First-principles data

compound; system; theory; remark; electron affinity (EA) [eV]
Ti3SeS5; 2D sheet, on the lattice of Hf3SeS5; MS2; doubtful; 5.56
ZnPb2O3; 2D sheet, on the lattice of ZnSn2O3; LDA; -; 2.17
Ge2PtS3Se3; 2D sheet, +1% biaxial strain in its plane; PBE; doubtful; 4.98
Sb2Te3; 2D sheet; LDA; -; 4.43
SnPt2S6; 2D sheet; PBEsol; -; 4.67
SnAsSe3; sheet, +2.4% uniaxial strain in its plane, at right angles to a shortest lattice vector; r2SCAN; -; 4.53
Cd3ICl5; 2D sheet; HSE06@PBE; doubtful; 3.19
GeS; 2D sheet, on the lattice of GeSe; PBEsol; -; 3.60